- HgGa4Sb4Te (R3m): DFT-HSE06 complexity factor of the electrons in HSE06 0.8, electron mass in HSE06, in the lightest direction 0.03 mₑ, electron mass in HSE06, in the heaviest direction 0.04 mₑ, least vertical distance from the electrons' band to the next, near its edge, in HSE06 0.20 eV, assured complexity factor of the electrons in HSE06 0.8, assured density-of-states mass of the electrons in HSE06 0.03 mₑ
- rhombohedral CsSbF6 (R-3, no. 148): DFT-HSE06 complexity factor of the electrons in HSE06 0.9, electron mass in HSE06, in the lightest direction 0.869 mₑ, electron mass in HSE06, in the heaviest direction 1.00 mₑ, assured complexity factor of the electrons in HSE06 0.9, assured density-of-states mass of the electrons in HSE06 0.88 mₑ, least vertical distance from the electrons' band to the next, near its edge, in HSE06, up to 5 eV 4.87 eV
- hexagonal CaIn2P2 (P63/mmc, no. 194): DFT-HSE06 complexity factor of the electrons in HSE06 2.9, electron mass in HSE06, in the lightest direction 0.23 mₑ, electron mass in HSE06, in the heaviest direction 0.31 mₑ, least vertical distance from the electrons' band to the next, near its edge, in HSE06 0.12 eV, assured complexity factor of the electrons in HSE06 2.9, assured density-of-states mass of the electrons in HSE06 0.58 mₑ
- monoclinic Ag2CdGeTe3Se (Cm, no. 8): DFT-HSE06 complexity factor of the electrons in HSE06 0.8, electron mass in HSE06, in the lightest direction 0.10 mₑ, electron mass in HSE06, in the heaviest direction 0.11 mₑ, least vertical distance from the electrons' band to the next, near its edge, in HSE06 1.62 eV, assured complexity factor of the electrons in HSE06 0.8, assured density-of-states mass of the electrons in HSE06 0.09 mₑ
- chalcopyrite AgGaTe2: DFT-HSE06 complexity factor of the electrons in HSE06 0.9, electron mass in HSE06, in the lightest direction 0.10 mₑ, electron mass in HSE06, in the heaviest direction 0.11 mₑ, least vertical distance from the electrons' band to the next, near its edge, in HSE06 1.3 eV, assured complexity factor of the electrons in HSE06 0.9, assured density-of-states mass of the electrons in HSE06 0.10 mₑ
- orthorhombic BaY2ZnO5 (Pnma, no. 62): DFT-HSE06 complexity factor of the electrons in HSE06 1, electron mass in HSE06, in the lightest direction 0.80 mₑ, electron mass in HSE06, in the heaviest direction 3.83 mₑ, least vertical distance from the electrons' band to the next, near its edge, in HSE06 0.00 eV, assured complexity factor of the electrons in HSE06 1, assured density-of-states mass of the electrons in HSE06 1.17 mₑ
- orthorhombic SiSe (Cmc21, no. 36): DFT-HSE06 complexity factor of the electrons in HSE06 2.5, electron mass in HSE06, in the lightest direction 0.18 mₑ, electron mass in HSE06, in the heaviest direction 5.42 mₑ, least vertical distance from the electrons' band to the next, near its edge, in HSE06 1.16 eV, assured complexity factor of the electrons in HSE06 2.5, assured density-of-states mass of the electrons in HSE06 0.72 mₑ
- monoclinic Ba2P2Se6 (P21/c, no. 14): DFT-HSE06 complexity factor of the electrons in HSE06 3.6, electron mass in HSE06, in the lightest direction 0.97 mₑ, electron mass in HSE06, in the heaviest direction 1.23 mₑ, least vertical distance from the electrons' band to the next, near its edge, in HSE06 0.02 eV, assured complexity factor of the electrons in HSE06 3.6, assured density-of-states mass of the electrons in HSE06 2.49 mₑ
- Ag2HgSnS4 (Pmn21): DFT-HSE06 complexity factor of the electrons in HSE06 0.9, electron mass in HSE06, in the lightest direction 0.14 mₑ, electron mass in HSE06, in the heaviest direction 0.15 mₑ, least vertical distance from the electrons' band to the next, near its edge, in HSE06 1.23 eV, assured complexity factor of the electrons in HSE06 0.9, assured density-of-states mass of the electrons in HSE06 0.14 mₑ
- tetragonal AgZn2InTe4 (I-42m, no. 121): DFT-HSE06 complexity factor of the electrons in HSE06 0.9, electron mass in HSE06, in the lightest direction 0.11 mₑ, electron mass in HSE06, in the heaviest direction 0.11 mₑ, least vertical distance from the electrons' band to the next, near its edge, in HSE06 1.31 eV, assured complexity factor of the electrons in HSE06 0.9, assured density-of-states mass of the electrons in HSE06 0.10 mₑ
- Ba2SmInSe5 (Cmc21): DFT-HSE06 (remark: without spin-orbit coupling) complexity factor of the electrons in HSE06 1, electron mass in HSE06, in the lightest direction 0.17 mₑ, electron mass in HSE06, in the heaviest direction 0.49 mₑ, least vertical distance from the electrons' band to the next, near its edge, in HSE06 0.50 eV, assured complexity factor of the electrons in HSE06 1, assured density-of-states mass of the electrons in HSE06 0.26 mₑ
- BeSnP2 (I-42d): DFT-HSE06 complexity factor of the electrons in HSE06 4, electron mass in HSE06, in the lightest direction 0.24 mₑ, electron mass in HSE06, in the heaviest direction 2.53 mₑ, least vertical distance from the electrons' band to the next, near its edge, in HSE06 0.13 eV, assured complexity factor of the electrons in HSE06 4, assured density-of-states mass of the electrons in HSE06 0.87 mₑ
- rhombohedral TlZnGaO4 (R3m, no. 160): DFT-HSE06 complexity factor of the electrons in HSE06 1, electron mass in HSE06, in the lightest direction 0.22 mₑ, electron mass in HSE06, in the heaviest direction 0.24 mₑ, assured complexity factor of the electrons in HSE06 1, assured density-of-states mass of the electrons in HSE06 0.22 mₑ, least vertical distance from the electrons' band to the next, near its edge, in HSE06, up to 5 eV 3.44 eV
- rhombohedral Zn3Al2Te6 (R3, no. 146): DFT-HSE06 complexity factor of the electrons in HSE06 1.3, electron mass in HSE06, in the lightest direction 0.37 mₑ, electron mass in HSE06, in the heaviest direction 0.37 mₑ, least vertical distance from the electrons' band to the next, near its edge, in HSE06 0.07 eV, assured complexity factor of the electrons in HSE06 0.8, assured density-of-states mass of the electrons in HSE06 0.20 mₑ
- monoclinic Sc3MoN4 (P2/c, no. 13): DFT-HSE06 (remark: without spin-orbit coupling) complexity factor of the electrons in HSE06 2.5, electron mass in HSE06, in the lightest direction 0.50 mₑ, electron mass in HSE06, in the heaviest direction 2.02 mₑ, least vertical distance from the electrons' band to the next, near its edge, in HSE06 0.19 eV, assured complexity factor of the electrons in HSE06 2.5, assured density-of-states mass of the electrons in HSE06 1.50 mₑ
- triclinic Sb4Cl13F7 (P1, no. 1): DFT-HSE06 complexity factor of the electrons in HSE06 1, electron mass in HSE06, in the lightest direction 0.55 mₑ, electron mass in HSE06, in the heaviest direction 1.18 mₑ, least vertical distance from the electrons' band to the next, near its edge, in HSE06 0.89 eV, assured complexity factor of the electrons in HSE06 1, assured density-of-states mass of the electrons in HSE06 0.82 mₑ
- AgZnGaTe3 (Cm): DFT-HSE06 complexity factor of the electrons in HSE06 0.9, electron mass in HSE06, in the lightest direction 0.09 mₑ, electron mass in HSE06, in the heaviest direction 0.16 mₑ, least vertical distance from the electrons' band to the next, near its edge, in HSE06 1.3 eV, assured complexity factor of the electrons in HSE06 0.9, assured density-of-states mass of the electrons in HSE06 0.11 mₑ
- rhombohedral Ga3O3N (R-3m, no. 166): DFT-HSE06 complexity factor of the electrons in HSE06 1, electron mass in HSE06, in the lightest direction 0.26 mₑ, electron mass in HSE06, in the heaviest direction 0.26 mₑ, least vertical distance from the electrons' band to the next, near its edge, in HSE06 2.18 eV, assured complexity factor of the electrons in HSE06 1, assured density-of-states mass of the electrons in HSE06 0.25 mₑ
- orthorhombic ZnAlAsS (Pmn21, no. 31): DFT-HSE06 complexity factor of the electrons in HSE06 1.2, electron mass in HSE06, in the lightest direction 0.24 mₑ, electron mass in HSE06, in the heaviest direction 0.37 mₑ, least vertical distance from the electrons' band to the next, near its edge, in HSE06 0.00 eV, assured complexity factor of the electrons in HSE06 1.1, assured density-of-states mass of the electrons in HSE06 0.30 mₑ
- rhombohedral InGeSe (R-3m, no. 166): DFT-HSE06 complexity factor of the electrons in HSE06 1, electron mass in HSE06, in the lightest direction 0.08 mₑ, electron mass in HSE06, in the heaviest direction 0.16 mₑ, least vertical distance from the electrons' band to the next, near its edge, in HSE06 0.81 eV, assured complexity factor of the electrons in HSE06 1, assured density-of-states mass of the electrons in HSE06 0.10 mₑ
- chalcopyrite ZnSnP2 (I-42d): DFT-HSE06 complexity factor of the electrons in HSE06 0.9, electron mass in HSE06, in the lightest direction 0.12 mₑ, electron mass in HSE06, in the heaviest direction 0.12 mₑ, least vertical distance from the electrons' band to the next, near its edge, in HSE06 0.25 eV, assured complexity factor of the electrons in HSE06 0.9, assured density-of-states mass of the electrons in HSE06 0.11 mₑ
- Sr2In2SnS7 (P21/m): DFT-HSE06 complexity factor of the electrons in HSE06 2, electron mass in HSE06, in the lightest direction 0.47 mₑ, electron mass in HSE06, in the heaviest direction 19.98 mₑ, least vertical distance from the electrons' band to the next, near its edge, in HSE06 0.00 eV, assured complexity factor of the electrons in HSE06 2, assured density-of-states mass of the electrons in HSE06 1.37 mₑ
- hexagonal SrIn2As2 (P63/mmc, no. 194): DFT-HSE06 complexity factor of the electrons in HSE06 1, electron mass in HSE06, in the lightest direction 0.02 mₑ, electron mass in HSE06, in the heaviest direction 0.07 mₑ, least vertical distance from the electrons' band to the next, near its edge, in HSE06 1.03 eV, assured complexity factor of the electrons in HSE06 1, assured density-of-states mass of the electrons in HSE06 0.04 mₑ
- monoclinic AgZnInTe3 (Cm, no. 8): DFT-HSE06 complexity factor of the electrons in HSE06 0.9, electron mass in HSE06, in the lightest direction 0.09 mₑ, electron mass in HSE06, in the heaviest direction 0.11 mₑ, least vertical distance from the electrons' band to the next, near its edge, in HSE06 1.54 eV, assured complexity factor of the electrons in HSE06 0.9, assured density-of-states mass of the electrons in HSE06 0.09 mₑ
- triclinic CdIn3AsTe4 (P1, no. 1): DFT-HSE06 complexity factor of the electrons in HSE06 0.9, electron mass in HSE06, in the lightest direction 0.11 mₑ, electron mass in HSE06, in the heaviest direction 0.11 mₑ, least vertical distance from the electrons' band to the next, near its edge, in HSE06 2.06 eV, assured complexity factor of the electrons in HSE06 0.9, assured density-of-states mass of the electrons in HSE06 0.10 mₑ
- chalcopyrite AuInS2: DFT-HSE06 complexity factor of the electrons in HSE06 0.8, electron mass in HSE06, in the lightest direction 0.05 mₑ, electron mass in HSE06, in the heaviest direction 0.08 mₑ, least vertical distance from the electrons' band to the next, near its edge, in HSE06 2.9 eV, assured complexity factor of the electrons in HSE06 0.8, assured density-of-states mass of the electrons in HSE06 0.06 mₑ
- IrSbTe (P213): DFT-HSE06 complexity factor of the electrons in HSE06 0.9, electron mass in HSE06, in the lightest direction 0.75 mₑ, electron mass in HSE06, in the heaviest direction 0.75 mₑ, least vertical distance from the electrons' band to the next, near its edge, in HSE06 0.31 eV, assured complexity factor of the electrons in HSE06 0.9, assured density-of-states mass of the electrons in HSE06 0.71 mₑ
- trigonal Tl2SnAs2Se6 (P-3, no. 147): DFT-HSE06 complexity factor of the electrons in HSE06 1, electron mass in HSE06, in the lightest direction 0.35 mₑ, electron mass in HSE06, in the heaviest direction 0.38 mₑ, least vertical distance from the electrons' band to the next, near its edge, in HSE06 1.15 eV, assured complexity factor of the electrons in HSE06 1, assured density-of-states mass of the electrons in HSE06 0.35 mₑ
- monoclinic TlTaCl6 (C2/c, no. 15): DFT-HSE06 complexity factor of the electrons in HSE06 1.1, electron mass in HSE06, in the lightest direction 0.892 mₑ, electron mass in HSE06, in the heaviest direction 4.17 mₑ, least vertical distance from the electrons' band to the next, near its edge, in HSE06 0.13 eV, assured complexity factor of the electrons in HSE06 1.1, assured density-of-states mass of the electrons in HSE06 1.82 mₑ
- trigonal BaCu2SnS4 (P3121, no. 152): DFT-HSE06 complexity factor of the electrons in HSE06 0.9, electron mass in HSE06, in the lightest direction 0.23 mₑ, electron mass in HSE06, in the heaviest direction 0.24 mₑ, least vertical distance from the electrons' band to the next, near its edge, in HSE06 0.71 eV, assured complexity factor of the electrons in HSE06 0.9, assured density-of-states mass of the electrons in HSE06 0.22 mₑ
- monoclinic Tl2BeCl4 (P21/m, no. 11): DFT-HSE06 complexity factor of the electrons in HSE06 1.9, electron mass in HSE06, in the lightest direction 0.528 mₑ, electron mass in HSE06, in the heaviest direction 0.88 mₑ, least vertical distance from the electrons' band to the next, near its edge, in HSE06 0.13 eV, assured complexity factor of the electrons in HSE06 1.9, assured density-of-states mass of the electrons in HSE06 0.98 mₑ
- Hg2SnSe4 (I-4): DFT-HSE06 complexity factor of the electrons in HSE06 0.9, electron mass in HSE06, in the lightest direction 0.10 mₑ, electron mass in HSE06, in the heaviest direction 0.12 mₑ, least vertical distance from the electrons' band to the next, near its edge, in HSE06 1.96 eV, assured complexity factor of the electrons in HSE06 0.9, assured density-of-states mass of the electrons in HSE06 0.10 mₑ